Simulation summary

Tin incorporated on the vanadium sublattice (Sn_{V}) in TiV₂Pt₉ (space group #123) (on 1 of 8 sublattice sites) was studied in GGA-PBEsol, where its density of states within about 0.4 eV of the Fermi energy equals 0.847 states/eV per atom, its spin polarization P close to the Fermi level equals 54.62 %, its total spin magnetic moment of the cell equals 9.415 μ_B and its maximum local spin moment equals 1.584 μ_B.
The (101̄0) surface of CaCuBi (space group #186) (slab thickness = 4.0 Å) was studied in GGA-PBEsol, where its mean nearest-neighbour (NN) spacing equals 2.662 Å, its height difference between the highest and lowest nuclei in the film equals 2.779 Å and its shortest interatomic distance equals 2.528 Å.
Within r2SCAN meta-GGA, the (100) surface of In₃GaAl₂N₆ (space group #5) (slab thickness = 14.9 Å) is found to have an ionization energy of 5.37 eV.
Within GGA-PBEsol, vanadium incorporated on the hafnium sublattice in Ba₃Hf₂O₇ (space group #139) (on 1 of 4 sublattice sites) (remark: doubtful) is found to have a total spin magnetic moment of the cell of 0.999 μ_B.
Nb₃W₂Mo₃ (space group #2) was studied in HISS, where its density of states within about 0.2 eV of the Fermi energy equals 0.394 states/eV per atom.
TaNbSi₂P₂ (space group #99) was studied in rVV10, where its density of states within about 0.4 eV of the Fermi energy equals 0.233 states/eV per atom.
K₂NiPbN₆O₁₂ (space group #202) was studied in PBEsol+DMFT, where its maximum long-time d-shell magnetic moment in the paramagnetic phase equals 1.705 μ_B and its largest equal-time local magnetic moment of any d shell equals 1.807 μ_B.
Within GGA-PBEsol, MgAgCl3 (space group P-31m) is found to have a volume of 22.4 Å³ per atom.
The (110) surface of MgYNiCu (space group #216) (slab thickness = 9.2 Å) was studied in HISS+SOC (remark: doubtful: the k-mesh, or the interpolation on it, may be too coarse), where its density of states within about 0.2 eV of the Fermi energy equals 0.542 states/eV per atom.
A neutral iron-site vacancy (V_{Fe}) (site 2 of 3) in Fe₅Pt₆Ni (space group #65) (36-site supercell, all Δμ = 0 relative to the elemental phases) was studied in r2SCAN meta-GGA, where its E_form equals 1.39 eV.
Cd₂HgZnTe₄ (space group #1) was studied in HSE06 hybrid DFT, where its theoretical electronic band gap equals 1.14 eV.
Within GGA-PBEsol, tantalum incorporated on the zirconium sublattice (Ta_{Zr}) (site 1 of 2) in Zr₂WTi₂C₅ (space group #160) (on 1 of 8 sublattice sites) is found to have a density of states within about 0.4 eV of the Fermi energy of 0.273 states/eV per atom.
The (110) surface of NbNi (space group #123) (slab thickness = 5.7 Å) was studied in HISS+SOC (remark: doubtful: it includes the strain energy of another functional's geometry), where its γ_surf equals 2.44 J m⁻².
The neutral rhodium self-interstitial (Rhᵢ) in Rh₂AgSe₄ (space group #141) (28-site supercell, all Δμ = 0 relative to the elemental phases) was studied in HSE06 hybrid DFT (remark: doubtful: it includes the strain energy of another functional's geometry), where its E_form equals 0.64 eV.
Within HSE06 hybrid DFT, aluminum incorporated on the boron sublattice (Al_{B}) in BaBF₅ (space group #31) (on 1 of 4 sublattice sites) is found to have a theoretical width of the largest electronic gap close to EF of 9.391 eV and a theoretical E_LUMO − E_HOMO of 9.391 eV.
Within PET-OMat-S (machine-learned potential), WRu₃Si₂ (space group #123) is found to have a volume of 13.4 Å³ per atom.
Within DSH+SOC, Ag4CdGe2S7 (space group Cc) is found to have a theoretical width of the largest electronic gap close to EF of 2.275 eV and a theoretical E_LUMO − E_HOMO of 2.275 eV.
Ti₄IrAu (space group #123) was studied in MS2, where its theoretical electronic band gap equals 0.00 eV.
Within GGA-PBEsol, ZrAuIn (space group #189) is found to have a volume of 20.2 Å³ per atom.
Titanium incorporated on the zirconium sublattice (Ti_{Zr}) in ZrRuRhGa (space group #216) (on 1 of 8 sublattice sites) was studied in r²SCAN+D3(BJ) (remark: doubtful: it includes the strain energy of another functional's geometry), where its substitutional energy equals -0.14 eV.
Within r2SCAN meta-GGA, the (311) surface of cuprous oxide (space group #224) (slab thickness = 5.1 Å) is found to have a mean nearest-neighbour (NN) spacing of 1.836 Å, a height difference between the highest and lowest nuclei in the film of 4.176 Å and a shortest interatomic distance of 1.797 Å.
Within HSE06 hybrid DFT, Na₂YScSe₄ (space group #10) is found to have a ΔHf of -1.86 eV/atom.
Within GGA-PBEsol, lead incorporated on the indium sublattice (Pb_{In}) (10-fold site) in Au₆AgIn₂Sb (space group #8) (on 1 of 6 sublattice sites) is found to have a density of states within about 0.4 eV of the Fermi energy of 0.304 states/eV per atom.
Bismuth incorporated on the selenium sublattice (Bi_{Se}) in Ge₂SSe (space group #156) (on 1 of 9 sublattice sites) was studied in HSE06 hybrid DFT (remark: doubtful: it includes the strain energy of another functional's geometry), where its substitutional energy equals 1.43 eV.
Within r2SCAN meta-GGA, V₄AgAuS₈ (space group #8) is found to have a theoretical density of 4.746 g/cm3, a mean nearest-neighbour (NN) spacing of 2.325 Å, a lattice parameter a of 6.415 Å, a lattice constant b of 15.06 Å, a length of lattice vector c of 6.397 Å and a conventional-cell β of 120.0 deg.
A (110) film of Sr2V2O7 (about 12 Å thick (on the ordered crystal's own axes), with S for the outermost O) was studied in HISS, where its ionization energy equals 7.57 eV.
Titanium incorporated on the niobium sublattice (Ti_{Nb}) (site 2 of 2) in NbIr (space group #51) (on 1 of 12 sublattice sites) was studied in HISS (remark: doubtful: the cells may differ in a second way, such as a distortion that only some of them made, so their differences needn't come from the stated change), where its density of states within about 0.4 eV of the Fermi energy equals 0.297 states/eV per atom.
The (101̄0) surface of Hf₂Fe₃Sn (space group #194) (slab thickness = 8.8 Å) was studied in r²SCAN+SOC, where its vacuum work function equals 3.97 eV.
BeCdSi2P4 (space group Ama2) was studied in r2SCAN meta-GGA, where its theoretical density equals 3.253 g/cm3, its mean nearest-neighbour (NN) spacing equals 2.224 Å, its lattice parameter a equals 7.464 Å, its lattice constant b equals 7.626 Å, its length of lattice vector c equals 10.81 Å and its mean nearest-neighbour (NN) distance of cadmium for a coordination number of 4 equals 2.447 Å.
Within BEEF-vdW, the (101̄0) surface of SrLa₂Cu₆ (space group #191) (slab thickness = 12.8 Å) is found to have a density of states within about 0.2 eV of the Fermi energy of 0.782 states/eV per atom.
Hf₃Co₃Ga (space group #63) was studied in HISS, where its density of states within about 0.4 eV of the Fermi energy equals 0.457 states/eV per atom.
Ni₇SiAl₈ (space group #139) (near configuration) was studied in TM, where its density of states within about 0.4 eV of the Fermi energy equals 0.331 states/eV per atom.